Computed values

Within PBEsol, BeZnS2 (Pna2_1) is found to have a lowest optical phonon frequency at Γ (imaginary shown as negative) of 88.09 cm-1.